Calculated properties

* trigonal InAl3SbAs3 (P3m1): DFT-PBEsol elastic modulus C33 126.9 GPa, elastic modulus C44 25.43 GPa, ν (Hill average) 0.283, empirically estimated Vickers hardness 4.734 GPa, polycrystalline longitudinal sound velocity 4.868 km s⁻¹, aggregate shear-wave velocity VS 2.678 km s⁻¹
* tetragonal Mg3Sc4Al (P4/mmm): DFT-PBEsol elastic modulus C33 66.64 GPa, elastic modulus C44 66.82 GPa, ν (Hill average) 0.263, polycrystalline longitudinal sound velocity 6.099 km s⁻¹, aggregate shear-wave velocity VS 3.456 km s⁻¹, θD from elastic constants 411.0 K
* tetragonal Rb2NiCl5 (I4mm): HISS elastic modulus C33 17.82 GPa, elastic modulus C44 6.98 GPa, largest atomic spin magnetic moment 1.023 Bohr magnetons, ν (Hill average) 0.282, polycrystalline longitudinal sound velocity 2.669 km s⁻¹, aggregate shear-wave velocity VS 1.471 km s⁻¹
* trigonal MgSb2O6 (P-31m): DFT-HSE06 elastic modulus C33 149.4 GPa, elastic modulus C44 53.02 GPa, ν (Hill average) 0.273, polycrystalline longitudinal sound velocity 6.197 km s⁻¹, aggregate shear-wave velocity VS 3.464 km s⁻¹, θD from elastic constants 505.8 K